First-principles data

## Mn2Pt3Ni3La4Si8 (C2, monoclinic)
N12 results
remark: doubtful: it includes the strain energy of another functional's geometry
energy of mixing ΔE_mix (reference states: La2Ni3MnSi4 and La2Pt3MnSi4, both in space group P-4m2): -3.107 meV per atom